compound & symmetry & case & functional & remark & result \\
\hline
(0001) surface of fluorinated α-Al₂O₃, 15.3 F atoms/nm² & - & ligand transfer F* + Hacac → acac* + HF, which hands acac to a top Al atom (originally bonded to 3 O and 3 F), 1.37 nm² surface cell & RPBE//r2SCAN+rVV10 & not checked against measurements; a surface atom is also pulled from its site & energy of the adsorbed products relative to the separated reactants, before desorption 2.00 eV \\
gas-phase ion-pair formation e⁻ + SnH2(NMe2) → SnH2⁺ (as loosely held pieces) + NMe2⁻ + e⁻ & - & - & PBE0-D3(BJ)//ωB97X-D3(BJ) & not checked against measurements & thermochemical threshold Eth(0 K) 8.95 eV \\
beta-N₄Si₃ & - & O dopant on a N site next to a P dopant on a Si site (O_N–P_Si), charge +1, spin 1/2, on the N site with 3 Si at a mean 1.73 Å, about Cs symmetry, nucleus: N with 3 Si at 1.74 to 1.75 Å, 2.61 Å from the atom with the most spin & DD-PBE0 on HSE06 geometries & this charge is never the stable one & ¹⁴N isotropic hyperfine coupling constant 4.97 MHz; ¹⁴N anisotropic hyperfine constant b (A∥ = a + 2b) 3.08 MHz; ¹⁴N nuclear quadrupole coupling constant -1.95 MHz; Voronoi spin population of the atom 0.059 electrons \\
monoclinic HfO₂ & P2₁/c & W dopant on a Hf site next to H in an interstitial position (W_Hf–Hᵢ), minimum-energy configuration at every charge state & r2SCAN meta-GGA & not checked against measurements & relaxation volume in charge state -1 with the Fermi level at the valence band maximum 3.9 Å³; relaxation volume (charge state -1, electron reservoir at the CBM) 3.1 Å³ \\
clean tungsten (110) surface & - & reaction Hf(OtBu)4 → Hf(OtBu)3* + OtBu* (Hf(OtBu)4 = tetrakis(tert-butoxo)hafnium) at a full inhibitor layer of butylphosphonic acid (bound by BuPO3H2 → PC4H10O3* + ½ H2; 5.4 per nm²), A = 1.48 nm², P = 10 Pa & transition-state theory on r2SCAN+rVV10 & not checked against measurements; a structure isn't fully relaxed; a surface atom is drawn up, over an unknown barrier; from a constrained structure, not a true saddle; the final products' energy is unknown; the top may be a constrained point on the way into the layer; with estimated vibrations & log10 of the site-normalized net reaction rate in s⁻¹ at 150 °C, with competing channels neglected -112.7; log10 of the site-normalized net reaction rate in s⁻¹ at 250 °C, with competing channels neglected -92.5; log10 of the site-normalized net reaction rate in s⁻¹ at 350 °C, with competing channels neglected -78.8 \\
In-Zn-O in the amorphous phase (In:Zn at. ratio 1:1) & - & O atom (neighbours In at 2.02 Å (which has 4 O), In at 2.04 Å (5 O), In at 2.27 Å (6 O)), pristine, quenched model 2, 1 eV broadening, energies calibrated against the measured ZnO peak & LAK with a full core hole on r2SCAN geometries & not checked against measurements; a learned potential made the glass & oxygen K-edge photoabsorption cross section at peak 1 of 4 0.77 Mb; O K-edge absorption cross section at the 2nd of 4 peaks 0.60 Mb; O K-edge absorption cross section at the 3rd of 4 peaks 0.70 Mb; σ_abs at the 4th of 4 O K-edge maxima 0.39 Mb \\
amorphous In-Ga-Zn oxide (In:Ga:Zn = 1:1:2) & - & O atom (neighbours Zn at 2.00 Å (which has 4 O), In at 2.17 Å (5 O), In at 2.27 Å (5 O), In at 2.28 Å (5 O); 2.82 Å from the defect) at an O vacancy (charge +2; the missing O was bonded to 1 In, 1 Ga and 2 Zn; nearest metals Zn at 1.8 Å, In at 2.3 Å, Zn at 2.5 Å, Zn at 3.0 Å and Ga at 3.1 Å), 1 eV broadening, energy scale calibrated to ZnO's measured peak & LAK with a full core hole on r2SCAN geometries & not checked against measurements; a learned potential made the glass; includes a lasting rearrangement of the glass & oxygen K-edge photoabsorption cross section at peak 1 of 3 0.89 Mb; O K-edge absorption cross section at the 2nd of 3 peaks 0.81 Mb; O K-edge absorption cross section at the 3rd of 3 peaks 0.70 Mb \\
H/Si(111) (1 ML, one H on each top Si) & - & Mo atom (in Cl2HMoO2; bonded to 2 O, H and 2 Cl, and to Si of the surface) of reacted MoO2Cl2 (split into Cl2MoO (on H and Si) and O (on Si)), coverage = 0.87/nm2 & r2SCAN ΔSCF on r2SCAN+rVV10 geometries & not checked against measurements; other products may be lower; less sure, as electrons probably drifted into a level that the hole pulls down; less sure for a transition metal in a compound & Mo 3d5/2 core-level shift relative to Mo bonded to 2 O and 2 Cl in gas-phase MoO₂Cl₂ -4.87 eV; Mo 3d5/2 final-state shift with respect to Mo bonded to 2 O and 2 Cl in the free MoO₂Cl₂ molecule -2.49 eV \\
gaseous CFClI & - & name: chlorofluoroiodomethyl radical & ωB97M-V//ωB97X-D3(BJ) & - & C 2p AO contribution to the ionized MO (vertical ionization) 43 %; I 5p AO contribution to the ionized MO (vertical ionization) 21 %; Cl 3p AO contribution to the ionized MO (vertical ionization) 15 %; F 2p AO contribution to the ionized MO (vertical ionization) 9 %; C 2s AO contribution to the ionized MO (vertical ionization) 7 %; ionized-orbital character not attributable to occupied free-atom shells (vertical ionization) 4 % \\
gas-phase ion-pair formation e⁻ + Co(MeCp) → Co⁺ + MeCp⁻ + e⁻ & - & - & B2GP-PLYP-D3(BJ)//ωB97X-D3(BJ) & not checked against measurements & thermochemical threshold Eth(0 K) 8.61 eV \\
bare TiN(100) & - & MoO2Br2 adsorbed, 1.16 nm² cell & optB88-vdW//r2SCAN+rVV10 & not checked against measurements & molecular E_ads, negative for exothermic adsorption -4.35 eV \\
a-InGaZnO (In:Ga:Zn = 10:1:1) & - & O atom (of a hydroxyl; neighbours Zn at 2.12 Å (which has 4 O), In at 2.19 Å (5 O), In at 2.20 Å (6 O); H at 0.982 Å; 0.98 Å from the defect) at interstitial H (charge +1; as a hydroxyl; nearest metals In at 2.5 Å, In at 2.6 Å, Zn at 2.8 Å, In at 3.1 Å and Ga at 3.3 Å) & LAK ΔSCF on r2SCAN geometries & a learned potential made the glass; without the cell's charged background, about 0.2 eV higher per unit of positive charge & O 1s XPS binding energy shift vs. the mean over O atoms in the defect-free film 2.36 eV \\
pair of neutral Ne and Zn atoms in vacuum & - & sign convention: + for a positive Zn end, state: lowest found & scalar-relativistic r2SCAN & - & dipole moment at R = 2.8 Å -0.39 D; dipole moment at R = 3 Å -0.25 D \\
polar o-phase (Pca21) ZrO₂ (101) film with 8 layers of metal ions and vacuum on both sides & - & polarization along c, per 37 Å² cell: 1 H₂O on each side, 1 H⁺ removed from the positive side and added to the negative side & r2SCAN+rVV10 & the same calculation in HSE06 missed its lab check; sensitive to the arrangement of H; the k-mesh can miss a band edge & ionisation energy from the bulk band edge (polarisation's positive face) 6.23 eV; ionisation energy from the bulk band edge (polarisation's negative face) 6.67 eV \\
rock-salt-structured MgO with Mg-site Ba substitution (4 in 16 f.u.) & - & single SQS, relaxed to zero stress & r2SCAN+rVV10 & not checked against measurements; the rock-salt cell is probably only metastable; the rock-salt cell is partly reconstructed & energy relative to 0.75 rock-salt MgO + 0.25 rock-salt BaO 562.2 meV per formula unit \\
romarchite (OSn) & - & missing Sn atom next to H in an interstitial position (V_Sn–Hᵢ), charge state -1 & r2SCAN meta-GGA & such values missed their lab check, which had only other elements & initial-state contribution to the Sn 3d XPS binding-energy shift from the pristine crystal, averaged over 2 atoms 3.1 Å from the defect centre -0.22 eV; Sn 3d binding energy shift relative to defect-free bulk in the initial-state approximation (single atom 3.4 Å from the defect centre) -0.09 eV; initial-state contribution to the Sn 3d XPS binding-energy shift from the pristine crystal, averaged over 2 atoms 3.6 Å from the defect centre -0.42 eV; initial-state contribution to the Sn 3d XPS binding-energy shift from the pristine crystal, averaged over 2 atoms 3.8 Å from the defect centre -0.12 eV; Sn 3d binding energy shift from the defect-free crystal in the initial-state approximation, for one atom 4.2 Å from the defect centre (lower value of 2 site types at this distance) -0.39 eV; initial-state Sn 3d core-level shift (CLS, binding-energy scale) from pristine bulk for one atom in the shell 4.2 Å from the defect center, higher in value of the shell's 2 site classes -0.11 eV \\